Calculated properties

wurtzite gallium mononitride in P63mc, no. 186, F atom occupying a N lattice site complexed with a F atom occupying a N lattice site, charge +1, spin 1/2, about C1 symmetry, nucleus: F with 2 Ga at 1.88 to 2.11 Å, part of the defect, 2.91 Å from the atom with the most spin by HSE06 (remark: this charge is never the stable one; in a test radical the isotropic part was over 25% off the all-electron value) -> ¹⁹F hyperfine A-tensor eigenvalue with the smallest absolute value 41.4 MHz, intermediate-magnitude principal value of the ¹⁹F hyperfine tensor 42.9 MHz, largest-magnitude ¹⁹F HFC tensor principal component 129 MHz, core-polarisation correction to a_iso(¹⁹F) -14.9 MHz
uncovered (111) face of platinum, C atom (in C6H18N3Si; bonded to 3 H and N; C-N 1.48 Å; one of 5 alike) of reacted SiH(NMe2)3 (split into C6H18N3Si (on Pt) and H (on Pt)), surface coverage 0.94 nm⁻² by RPBE ΔSCF on r2SCAN+rVV10 geometries (remark: its lab check passed, but had no case like this; other products may be lower) -> C 1s core-level binding energy relative to EF (calibrated against one experimental peak) 285.37 eV
hafnium zirconate (HfZrO4) in Pc, no. 7, O self-interstitial, spin state with total moment 1 μB for defect charge -1 and 0 μB for defect charge -2 by r²SCAN (remark: one charge is never the lowest (negative U); from an extrapolated curve; such barriers missed their lab check, and real ones can be far lower) -> Marcus barrier height for electron trapping at the defect with charge -1 0.72 eV
GaAs(110) surface, no adsorbates or surface termination groups, reaction Si2Cl6 → SiCl3* + SiCl3* (dissociative adsorption; SiCl3 = trichlorosilyl), 1.35 nm² supercell by r2SCAN+rVV10 (remark: not checked against measurements) -> reaction energy from separated reactants to product -1.36 eV
cubic gallium monophosphide (GaP) in F-43m, no. 216, lattice P atom given an initial recoil energy, primary knock-on atom with 4 bonds to Ga, initial velocity along [0.75 0.4 1], 54° from head-on with a bonded neighbor, aimed 1.3 Å wide of the P atom 3.6 Å ahead, 144-atom system at 0 K by r2SCAN molecular dynamics (remark: not checked against measurements; the damage lies in a narrow window, as a stronger kick left none; from the kinematics of one head-on collision with a free atom) -> kinematic threshold energy Eth of incident Xe ions for any lasting lattice damage 22.2 eV, minimum incident electron energy to transfer the threshold displacement energy (any surviving defect) 166 keV
Si-terminated bare CoSi2(111) surface (outermost trilayer Si-Co-Si), Nb atom (in Cl3Nb; bonded to 3 Cl, and to 4 Si and 3 Co of the surface) of reacted NbCl5 (split into Cl3Nb (on Co and Si) and 2 × Cl (on Si)), surface coverage 0.91 nm⁻² by r2SCAN ΔSCF on r2SCAN+rVV10 geometries (remark: not checked against measurements; other products may be lower; less sure for a transition metal in a compound) -> shift in Nb 3d5/2 core ionisation energy (binding energy plus adsorbate-free surface work function) relative to niobium attached to 5 Cl in NbCl5 gas -5.58 eV, initial-state Nb 3d5/2 binding energy shift (vs. Nb bound to 5 Cl in gaseous NbCl5, work function of the adsorbate-free surface added) -2.35 eV, final-state (FS) term of the Nb 3d5/2 CLS (ref. Nb bound to 5 Cl in NbCl5 gas, adsorbate-free surface WF added) -3.23 eV
cubic boron nitride, Si atom occupying a B lattice site complexed with a S atom occupying a N lattice site, most favourable atomic arrangement for each defect charge by DD-r2SCAN (remark: the pair may not be bound; not checked against measurements) -> (0/+1) defect level above the top of the valence band 5.27 eV, pressure coefficient of ε(+1/0) − EV 13 meV/GPa, pressure derivative of the (+1/0) level depth below the conduction-band minimum -10 meV/GPa
amorphous Si3N4 with 4.3 F and 4.3 NH per nm², O atom (in CO; bonded to C) of reacted CO (inserted into a surface Si-N bond), coverage 0.86 per nm² by r2SCAN ΔSCF on r2SCAN+rVV10 geometries (remark: not checked against measurements; one small patch, and a learned potential made the glass; the surface is metastable, as it has a lower form; other products may be lower) -> ΔBE(O 1s) vs. O bonded to C in CO(g) -6.74 eV, initial-state contribution to the oxygen 1s chemical shift from oxygen bonded to carbon in CO vapour -3.49 eV, final-state contribution to the O 1s core-level shift relative to O bonded to C in gas-phase CO -3.25 eV
amorphous mixed oxide of indium, gallium and zinc in the atomic proportions 2:1:3, In atom (bonded to 6 O at 2.09 to 2.39 Å), defect-free, melt-quenched sample 5 by HSE06 on r2SCAN geometries (remark: such values missed their lab check, which had only other elements; a learned potential made the glass) -> indium-115 quadrupolar coupling C_Q -193 MHz
4H-carborundum in P63mc, no. 186, Ag atom occupying a Si lattice site, 4H polytype, charge -1, spin 1, on the hexagonal site of Si, about C3v symmetry, nucleus: Si with 4 C at 1.81 to 1.90 Å, 3.31 Å from the atom with the most spin, mean of 3 alike by DD-PBE0 on HSE06 geometries (remark: the isotropic part lacks core polarization) -> isotropic HFCC of ²⁹Si -4.37 MHz, ²⁹Si anisotropic HFCC A_aniso (A∥ = A_iso + 2A_aniso) -0.49 MHz
cleavage of the Si–Si bond in the Si cluster model SiH(SiH3)2-SiH3 by aqueous OH⁻, 1 extra explicit H2O, 1 M etchant, associative mechanism by LC-ωPBE-D3(BJ)/SMD//B3LYP-D4 (remark: this method missed its lab check; with so few waters the separated reactants lie too high, so the etchant seems too reactive) -> G_rel of the reactant complex (RC) at 25 °C, with the infinitely separated reactants set to zero 29.1 kJ/mol, free energy of the Si–O bond-forming transition state TS1 relative to the isolated reactants at 25 °C 40.9 kJ/mol, Gibbs free energy of the first intermediate (adduct) relative to the separated reactants at 25 °C 22.7 kJ/mol, ΔG(separated reactants → TS2) for Si–Si bond cleavage at 25 °C 40.3 kJ/mol, relative free energy of the bond-cleaved second intermediate bearing a new group on its center (25 °C, sum of isolated reactants set to zero) 35.5 kJ/mol, Gibbs free energy change at 25 °C from the isolated reactants to the third transition state (transfer of hydrogen) 35.5 kJ/mol
Sc_Si defect 3.3 Å beneath the Ni/Si-terminated (010) surface of NiSi, shortest axis b, longest axis c by r2SCAN+rVV10 on rescaled rev-vdW-DF2 geometries (remark: the same calculation in rev-vdW-DF2 missed its lab check on pure metals) -> energy to replace one silicon atom with scandium using the elemental solids as reservoirs 0.01 eV, segregation energy ΔE_seg referenced to a like site 5.0 Å beneath the surface (negative values favour this site) -0.35 eV